Simulation summary

| formula | space group | system | theory | remark | result |
|---|---|---|---|---|---|
| copper dialuminide (CuAl$_{2}$) | I4/mcm | point defect Cr$_{\mathrm{Al}}$, rich limits set by the pure elements or spontaneous vacancies, ignoring other compounds | PBEsol on r²SCAN geometries | not checked against measurements | solution energy of Cr under Cu-rich conditions, relative to bulk Cr 0.88 eV; solution energy of Cr under Al-rich conditions, relative to bulk Cr 1.14 eV |
| gas-phase dissociation AlMe(nPr) → Al(nPr) + CH3 | - | - | CCSD(T)//ωB97X-D3(BJ) | not checked against measurements | BDE(0 K) 1.86 eV |
| wurtzite gallium nitride | - | point defect Co$_{\mathrm{i}}$, charge +2, spin 3/2, about C3v symmetry, nucleus: Ga with 4 N at 1.90 to 2.02 Å and 1 Co at 2.58 Å, 2.58 Å from the atom with the most spin, mean of 3 alike | r²SCAN on HSE06 geometries | the isotropic part lacks core polarization; in a test radical the isotropic part was over 25% off the all-electron value | gallium-69 contact hyperfine constant -6.36 MHz; axial hyperfine coupling constant b of ⁶⁹Ga (with A∥ = a + 2b) 0.64 MHz |
| gas-phase reaction Te(iPr)2 → Te(iPr) + iPr | - | - | a collision-limit estimate on ωB97M-V//PBE0-D3(BJ) | not checked against measurements | log10 of the upper limit to the high-pressure-limit rate constant (s⁻¹) at 200 °C -1.8; log10 of the upper limit to the high-pressure-limit rate constant (s⁻¹) at 300 °C 2.1; log10 of the upper limit to the high-pressure-limit rate constant (s⁻¹) at 400 °C 4.8 |
| TiN(001)/m-HfO$_{2}$(010)/TiN(001) (+7.5 O/nm²) | - | Hf atom (bonded to 7 O at 2.01 to 2.81 Å; 3.1 Å into the monoclinic HfO2(010) from the electrode's outer plane) in a stack | LAK ΔSCF on r²SCAN geometries | atoms' shifts narrowly missed their lab check; one small model of the interface; the oxide's binding energies are probably too high | Fermi-referenced Hf 4f binding energy of the solid minus the vacuum-referenced value for HfF$_{4}$ gas -8.62 eV |
| gaseous bis(acetylacetonato)nickel (Ni(acac)2) | - | C atom (bonded to 3 H and C; one of 4 alike), isolated molecule | r²SCAN ΔSCF on r²SCAN+rVV10 geometries | its lab check passed, but lacked some of these elements | C 1s CEBE (vs. vacuum, calibrated to one measured line) 290.53 eV; C 1s core-level shift with respect to C bound to 4 H atoms in gaseous CH$_{4}$ -0.31 eV; C 1s BE shift, initial-state part (reference: C bonded to 4 H in gas-phase CH$_{4}$) 0.60 eV; C 1s final-state shift (screening part only) vs. C bonded to 4 H in CH$_{4}$(g) -0.91 eV |
| amorphous Ga2O3 | - | O atom (bonded to 3 Ga; 3.65 Å from the defect) at interstitial H (charge -1; as H on metal; nearest metals Ga at 1.5 Å, Ga at 1.9 Å, Ga at 2.9 Å, Ga at 3.2 Å and Ga at 3.3 Å) | LAK on r²SCAN geometries | such values missed their lab check; a learned potential made the glass; usually not the lowest form at this charge | ¹⁷O quadrupolar coupling constant C_Q 3.82 MHz |
| first intermediate in the aqueous cleavage of the Si-Si bond of Si(OSiH3)(SiH3)2-SiH3 (a cluster model of silicon under its native oxide) by F⁻ | - | 3 further explicit waters, etchant at 1 mol/L, associative path; at this point: adduct | B3LYP-D4/C-PCM | - | Si–Si distance to the leaving group 2.350 angstrom; d(Si–F) of the new bond 1.952 angstrom; angle between the newly bound group and the leaving group at the reaction center 88 deg |
| Xe + Cs system (two neutral atoms in free space) | - | lowest electronic state found, spin-unrestricted | scalar-relativistic LDA | unlike r2SCAN's | net number of unpaired spins at a separation of 0.8 Å 3; net number of unpaired spins at a separation of 1.1 Å 1; net number of unpaired spins at a separation of 1.3 Å 1 |
| H$_{2}$O + Y(OH)$_{2}$(OYCl$_{2}$(H$_{2}$O))(H$_{2}$O) → YCl$_{2}$(OH)(H$_{2}$O) + Y(OH)$_{3}$(H$_{2}$O) in aqueous solution | - | undissociated molecules at 1 mol/L in pure water, no explicit solvent | r²SCAN-D4/SMD//B3LYP-D4 | checked against only a few measurements | Gibbs free energy of reaction at 25 °C 42.7 kJ/mol |
| amorphous In-Zn oxide (In:Zn = 1:3) | - | O atom (bonded to 4 Zn at 1.94 to 2.08 Å), defect-free, quenched sample 1 | HSE06 on r²SCAN geometries | such values missed their lab check; a learned potential made the glass; the sign means little, as η is near 1 | ¹⁷O quadrupolar coupling constant C_Q -1.41 MHz |
| SiO2 on Si(001) under 1.5% biaxial tension | - | O atom (bonded to 2 Si at 1.63 to 1.68 Å with an angle of 121°; 3.3 Å from the defect's centre; 0.5 Å into the Si from the interface) at a Si dangling bond (backed by three Si, a model of the Pb1 centre) (charge 0; spin moment 1 μB; 1.1 Å into the Si from the interface) in a stack | HSE06 | one small model of the interface | q_O (IAO, ground state) -0.89 e |
| In-Ga-Zn oxide (amorphous, 1:3:6 metal atomic ratio) | - | Zn atom (neighbours O at 1.91, 1.93, 1.94 and 2.03 Å; H at 1.76 Å; nearest metal Zn at 2.98 Å; 1.76 Å from the defect) at interstitial H (charge 0; as H on metal; nearest metals Zn at 1.8 Å, Zn at 1.8 Å, Zn at 2.1 Å, Zn at 2.4 Å and Ga at 3.0 Å) | LAK on r²SCAN geometries | a learned potential made the glass; the structure isn't a minimum in HSE06; the isotropic part lacks core polarization; this form is never the stable one in HSE06 | Fermi contact term a$_{iso}$ for ⁶⁷Zn -42.6 MHz; smallest-magnitude principal value of the ⁶⁷Zn hyperfine tensor -20.2 MHz; ⁶⁷Zn hyperfine coupling A$_{yy}$ (intermediate-magnitude principal value) -51.7 MHz; largest-magnitude principal value of the ⁶⁷Zn hyperfine tensor -55.9 MHz |
| Si vacancy in the terminating Si layer of C40 TaSi$_{2}$(10-11) | - | top atoms shifted to the lowest form found in the cut's own cell | r²SCAN + transition-state theory with r²SCAN vibrations | this method missed its lab check on pure metals' adatoms; its lowest form is 2 × Si vacancy plus Si adatom; a lower path may exist | lg D$_{defect}$ (D in cm²/s, 300 °C, ⊥ [010]) -13.5; common logarithm of the surface mass-transport product δD (cm³/s) across [010] in stoichiometric material at 100 °C -33.9; common logarithm of the surface mass-transport product δD (cm³/s) across [010] in stoichiometric material at 300 °C -25.6; common logarithm of the surface mass-transport product δD (cm³/s) across [010] in stoichiometric material at 400 °C -23.3 |
| reaction Ir(EtCp)(CO)2* → Ir(EtCp)(CO)* + CO* on Ir(111) | - | - | RPBE//rev-vdW-DF2 | the top lies below the separated reactants or products | forward barrier E$_{a}$,fwd, referenced to the adsorbed reactant -0.22 eV; transition-state energy relative to the gas-phase reactant -1.31 eV |
| breakdown of CH$_{2}$C already adsorbed on ruthenium (0001) into CH$_{2}$* and adsorbed C | - | - | rev-vdW-DF2 | not checked against measurements | energy change of the surface reaction, each species adsorbed on its own 0.19 eV |
| Cu$_{2}$O(100) with 5.6×10¹⁴ cm⁻² bridging OH (copper native oxide model) | - | reaction HfCp2Me2 → Hf(C5H5)2Me* + Me* (with one of the surface's OH pulled off it and onto the Hf in the product's settled form, so that the unit has no bond to the surface; HfCp2Me2 = bis(cyclopentadienyl)dimethylhafnium), 1.43 nm² cell, gas at 10 Pa | transition-state theory on rev-vdW-DF2//r²SCAN+rVV10 | this method missed its lab check on sticking probabilities; with estimated vibrations | log10(k/s⁻¹) from the adsorbed state at 250 °C 1.4 |
| gas-phase ligand exchange Mo((CH3)3CN)2(N(CH3)2)2 + Si2H6 → MoH((CH3)3CN)2(N(CH3)2) + CH3N(CH3)SiH2SiH3 | - | - | PW6B95-D3(BJ)//ωB97X-D3(BJ) | not checked against measurements | ΔH of reaction at 298 K 16.4 kJ/mol |
| gas-phase oxidative-addition reaction [Ir(acac)(CO)$_{2}$] + CH$_{3}$CH$_{2}$I → [Ir(C$_{2}$H$_{5}$)(acac)I(CO)$_{2}$] | - | acac: acetylacetonate | ωB97M-V//ωB97X-D3(BJ) | this method missed its lab check on activation energies; backside and radical paths weren't searched | enthalpy barrier at 298 K with respect to the free reactants on the singlet potential energy surface 172.7 kJ/mol |
| low-density non-crystalline InGaZnO$_{4}$ (mass density 5.53 g/cm³) | - | O atom (bonded to 1 In, 1 Ga and 2 Zn at 1.88 to 2.21 Å), defect-free, quenched sample 5 | HSE06 on r²SCAN geometries | such values missed their lab check; a learned potential made the glass | ¹⁷O quadrupolar coupling constant C_Q -1.66 MHz |
| surface reaction MoNF$_{3}$(ads) → MoNF$_{2}$(ads) + F(ads) on the Mo/N-terminated (001) plane of β-Mo$_{2}$N | - | - | RPBE//rev-vdW-DF2 | this method puts whole depositions too far uphill | energy change of the surface reaction, each species adsorbed on its own 0.38 eV |
| CH$_{3}$N(CH$_{2}$)NH$_{2}$_ads on cobalt (0001) | - | - | rev-vdW-DF2 | this method missed its lab check | formation energy referenced to gas-phase CH$_{4}$, NH$_{3}$ and H$_{2}$ 2.46 eV |
| monoclinic (P21/c) ZrO2 with La on 12.5% of the cation sites and compensating vacancies on 3.12% of the O sites, with the dopants filling adjacent cation planes in turn, normal to the polar phase's a axis | - | stress-free, Zr28La4O62 cell | r²SCAN+rVV10 | - | average Born effective charge of La 4.25 e; average Born effective charge of Zr 5.26 e; average Born effective charge of O -2.65 e |
| H interstitial in amorphous In-Zn-O (In:Zn = 1:5) | - | 150-atom sample no. 2 | HSE06 (relaxed in HSE06) | a learned potential made the glass; not checked against measurements; the RPA puts such levels lower in energy | E$_{CBM}$ − ε(+1/-1) for the lowest-energy site at each q (hydride only at q = -1) -1.22 eV; +1/-1 transition level depth below the conduction band edge, from the global-minimum site of each charge state -1.18 eV |
| 2-atom Ag cluster on single-layer hexagonal BN | - | lowest form found, unreacted with the surface | r²SCAN+rVV10 | this method missed its lab check | energy gain per atom on clustering of isolated adatoms (positive if clustering is favorable) 0.89 eV; detachment energy of one atom to an isolated adatom 1.78 eV; energy per metal atom referenced to the bulk phase of the metal 1.99 eV; E$_{b}$ = (E$_{slab}$ + n E$_{atom}$ − E$_{cluster}$/slab)/n 1.19 eV |
| Σ3(44-5)/(-2-27)[1-10] asymmetric tilt boundary of body-centered cubic tungsten | - | - | RPBE | the same calculation in r2SCAN missed its lab check | grain-boundary energy, γ$_{GB}$ 1.072 J/m² |
| amorphous Ga-Zn oxide (Ga:Zn = 2:1) | - | O atom (neighbours Ga at 1.87 Å (which has 5 O), Ga at 1.92 Å (3 O), Zn at 1.93 Å (4 O); 3.07 Å from the defect) at an O vacancy (charge 0; the missing O was bonded to 3 Ga; nearest metals Ga at 1.6 Å, Ga at 1.7 Å, Ga at 2.4 Å, Ga at 2.8 Å and Zn at 3.1 Å) | LAK ΔSCF on r²SCAN geometries | not checked against measurements; a learned potential made the glass; includes a lasting rearrangement of the glass | O 1s core-level shift (CLS) from the mean O binding energy in the pristine film -1.17 eV |
| α-cristobalite SiO$_{2}$(101) with 4.9 Q³ silanols/nm² | - | Hf atom (in Cl3H2HfO3Sn; bonded to 2 O and 3 Cl) of the adsorbed product of the step Sn-O-H* + HfCl4 → Sn-O-HfCl3* + HCl (earlier: SnCl4 binds at O-H and loses Cl as HCl, then H2O replaces the grafted group's Cl with OH, releasing HCl (three times)), coverage 0.61 per nm² | PBEsol ΔSCF on r²SCAN+rVV10 geometries | not checked against measurements; the product may have lower forms; less sure for a transition metal in a compound | Hf 4f7/2 core-level shift with respect to Hf bound to 4 Cl atoms in gaseous HfCl$_{4}$ -1.19 eV |
| additional copper atom in the amorphous Ru$_{80}$P$_{20}$ matrix | - | relaxed from the largest voids, mean over sites | r2SCAN | a learned potential made the glass | Bader charge of Cu at rest 0.11 e; Bader volume of Cu at its equilibrium site 9.9 Å3; m_Cu at the local minimum 0.0 Bohr magnetons; nearest-neighbour distance from Cu at its equilibrium position 2.26 angstrom |
| reaction MoCp2Cl2* → Mo(cyclo[CCHCHCHCH])CpCl2* + H* on Mo(110) | - | - | optB88-vdW//rev-vdW-DF2 | this method puts whole depositions too far uphill | energy change of the surface reaction, each species adsorbed on its own -3.72 eV |
| amorphous In-Ga oxide (In:Ga = 1:2) | - | O atom (bonded to 1 In and 2 Ga; 3.05 Å from the defect) at interstitial H (charge -1; as a hydroxyl; nearest metals Ga at 2.3 Å, Ga at 2.6 Å, Ga at 2.7 Å, In at 2.8 Å and Ga at 3.1 Å) | LAK on r²SCAN geometries | such values missed their lab check; a learned potential made the glass; metals trap two of the electrons, and in HSE06 such forms are almost never as stable as charge +1; includes a lasting rearrangement of the glass | ¹⁷O quadrupolar coupling constant C_Q 5.01 MHz |
| the gas-phase ion-pair formation e⁻ + SiHFI2 → SiHI2⁺ + F⁻ + e⁻ | - | - | PBE0-D3(BJ)//ωB97X-D3(BJ) | not checked against measurements | thermochemical onset at 0 K 10.27 eV |